Calculated properties

Task: estimate the r2SCAN + dilute-defect thermodynamics result for orthorhombic Rh2Si (rhodium silicide) (Pnma, no. 62) (Si-rich by 0.2 at.%) (remark: this method missed its lab check on diffusion in compounds; a lower path may exist).
Answer: total effective activation energy Qa for diffusion parallel to the a axis by the Rh antisite/vacancy defect pair at 300 °C, sum of formation and migration terms 9.88 eV and Q2V,eff (∥ a, 300 °C), E_f,2V + Em,2V 4.96 eV